Calculated properties

According to r2SCAN, YAgMg (space group P-62m) has a density of states within about 0.2 eV of the Fermi energy of 0.908 states/eV per atom, an arithmetic mean of the Voigt and Reuss shear moduli of 16.89 GPa, a Young's modulus (Voigt–Reuss–Hill average) of 45.82 GPa, a second-order elastic constant C$_{11}$ of 74.78 GPa, a second-order elastic constant C$_{12}$ of 47.87 GPa and a second-order elastic constant C$_{13}$ of 40.00 GPa.
At the r2SCAN level, WVS2Te2 (space group P-6m2) shows a magnetization M of 0.2 μB per atom.